DFT results

* VMoS3Te (space group P3m1): rVV10 C13 13.36 GPa, C33 58.68 GPa, C44 10.84 GPa, maximum atom-resolved spin moment 0.797 μB, polycrystalline Poisson's ratio ν (Hill average) 0.267
* NiSr2Ge (space group R3m): PBEsol C13 7.34 GPa, C33 33.97 GPa, C44 3.76 GPa, polycrystalline Poisson's ratio ν (Hill average) 0.315
* Cr2LaP2 (space group I4/mmm): PBEsol C13 104.5 GPa, C33 139.7 GPa, C44 62.02 GPa, maximum atom-resolved spin moment 0.743 μB, polycrystalline Poisson's ratio ν (Hill average) 0.331, speed of sound (longitudinal, polycrystalline) 5.477 km/s
* YZnPS (space group R-3m): rVV10 C13 25.39 GPa, C33 45.08 GPa, C44 14.30 GPa, polycrystalline Poisson's ratio ν (Hill average) 0.282
* Li2BaSrBi2 (space group P-3m1): PBEsol C13 20.01 GPa, C33 37.96 GPa, C44 27.36 GPa, polycrystalline Poisson's ratio ν (Hill average) 0.191, speed of sound (longitudinal, polycrystalline) 3.218 km/s, transverse sound velocity v_t of the polycrystalline aggregate 1.988 km/s
* SrMnSi (space group P4/nmm): PBEsol C13 18.99 GPa, C33 35.70 GPa, C44 19.79 GPa, maximum atom-resolved spin moment 2.016 μB, polycrystalline Poisson's ratio ν (Hill average) 0.208, speed of sound (longitudinal, polycrystalline) 4.080 km/s
* Pd2Pt3Co5 (space group P4/mmm): PBEsol C13 171.6 GPa, C33 323.8 GPa, C44 142.0 GPa, maximum atom-resolved spin moment 1.915 μB, polycrystalline Poisson's ratio ν (Hill average) 0.287
* HgMgTe2 (space group I-42d): PBEsol C13 33.75 GPa, C33 49.79 GPa, C44 17.88 GPa, polycrystalline Poisson's ratio ν (Hill average) 0.353, speed of sound (longitudinal, polycrystalline) 3.067 km/s, transverse sound velocity v_t of the polycrystalline aggregate 1.460 km/s
* Bi2MgTe4 (space group R-3m): rVV10 C13 24.35 GPa, C33 45.44 GPa, C44 21.34 GPa, polycrystalline Poisson's ratio ν (Hill average) 0.276
* Fe5Pt4Pd (space group P4/mmm): r2SCAN C13 165.0 GPa, C33 298.4 GPa, C44 100.4 GPa, maximum atom-resolved spin moment 3.288 μB, polycrystalline Poisson's ratio ν (Hill average) 0.324, speed of sound (longitudinal, polycrystalline) 4.762 km/s
* Zn2Co5Mn (space group I4/mmm): PBEsol C13 174.2 GPa, C33 223.8 GPa, C44 135.6 GPa, maximum atom-resolved spin moment 2.502 μB, polycrystalline Poisson's ratio ν (Hill average) 0.330, speed of sound (longitudinal, polycrystalline) 5.676 km/s
* Ni3Pd2Co3 (space group P3m1): PBEsol C13 136.7 GPa, C33 384.0 GPa, C44 67.40 GPa, maximum atom-resolved spin moment 1.877 μB, polycrystalline Poisson's ratio ν (Hill average) 0.325